Simulation summary

Task: estimate the PW91 result for InAuSb2 in P3m1, #156 (remark: doubtful: it includes the strain energy of another functional's geometry).
Answer: energy of formation 0.07 eV per atom

Task: estimate the PBE result for Y4Fe16B3C in P-6m2, #187.
Answer: energy of formation -0.20 eV per atom